reconstruction of the clean β-phase Si3N4 (0001) face, with 2.0 N removed per nm² and 3 Br put in place of each, removal of one surface atom as SiBr4(g), 1.50 nm² supercell; rev-vdW-DF2//r²SCAN+rVV10 (remark: not checked against measurements; a rebuilt layer, which a real surface needn't reach; an upper bound); removal energy (at the easiest site found, with any ligands taken from the surface): 8.84 eV
isolated W adatom on Cu(111) whose top layer contains Zr at a fraction of 1/4; RPBE (remark: the same calculation in r2SCAN+rVV10 missed its lab check on metal adatoms; the adatom is metastable, as it's lower once it enters or rearranges the surface; the added element's arrangement is assumed); adsorption energy from the free atom (negative if bound): -3.835 eV
ordered Hf0.5Zr0.5O2 (Pc), La-F pair (La_{Zr}–F_{O}), polar orthorhombic phase, Hf and Zr in alternate (001) planes, charge +1, spin 1/2, on the O site with 2 Hf and 1 Zr at a mean 2.11 Å, about C1 symmetry, nucleus: F with 2 Hf at 2.11 to 2.19 Å and 1 La at 2.47 Å, part of the defect, 3.42 Å from the atom with the most spin; PBEsol on HSE06 geometries (remark: a lower, rearranged state exists; in a test radical the isotropic part was over 25% off the all-electron value); isotropic ¹⁹F hyperfine coupling a: 0.53 MHz; axial ¹⁹F hyperfine coupling b (A∥ = a + 2b): 1.10 MHz
bare Ta(110) slab, Si atom (bonded to 3 C and Cl) of intact adsorbed SiMe3Cl, areal coverage of 0.81 per square nanometer; r²SCAN on r²SCAN+rVV10 geometries (remark: at best metastable, as a reacted form is lower); Bader charge of Si (ground state): 2.73 e
TiO2(001) (anatase, hydroxylated, terminal OH at 4.7 nm⁻²), C atom (bonded to H, O and C) of intact adsorbed MeCHO, areal coverage of 0.78 per square nanometer; r²SCAN ΔSCF on r²SCAN+rVV10 geometries (remark: the real surface's full reconstruction is left out; at best metastable, as a reacted form is lower; less sure, as electrons probably drifted into a level that the hole pulls down); core-level C 1s binding energy (from the vacuum level of the adsorbate-free surface, calibrated to one measured line): 293.38 eV
bare (110) face of InP, Si atom (bonded to 3 C and Cl) of intact adsorbed SiMe3Cl, areal coverage of 0.68 per square nanometer; PBEsol ΔSCF on r²SCAN+rVV10 geometries (remark: its lab check passed, but had no case like this); core-level Si 2p3/2 binding energy (from the vacuum level of the adsorbate-free surface, calibrated to one measured line): 106.54 eV
Ta2O5 (amorphous, 4.7 surface OH per nm²), surface Ta atom (bonded to 6 O, and to O of the adsorbate; 3.7 Å below the adsorbate-free surface's top heavy atom) beside the adsorbed product of the step O-Hf(C5H5)(NMe2)2* + H2O → O-Hf(C5H5)(NMe2)(OH)* + HNMe2 (earlier: HfCp(NMe2)3 binds at O-H and loses NMe2 as HNMe2), areal coverage of 0.79 per square nanometer; r²SCAN on r²SCAN+rVV10 geometries (remark: one small patch, and a learned potential made the glass; the surface is metastable, as it has a lower form; the product may have lower forms); Bader charge of Ta (ground state): 2.93 e; Bader charge of Ta (with the core hole, counting its charge): 2.81 e
a shorted capacitor of polar (Pca21) Hf0.5Zr0.5O2 (001) between Ta-ended TaN(111) electrodes, 8 cation planes thick, ordered alloy, rock-salt TaN strained to fit the film, abrupt single-domain model, polarization counted from cubic fluorite, with 1/2 N added for each outermost cation at its top interface, polarized toward the top interface; spin-polarized r²SCAN+rVV10 on geometries relaxed without spin (remark: not checked against measurements; an electrode reconstructed; the film became distorted at an interface; an electrode reconstructed in the reference capacitor; includes any change in the interface's reconstruction); energy change from the stoichiometric interface (relative to N2 at 0 K, uncorrected): -3.29 eV per N added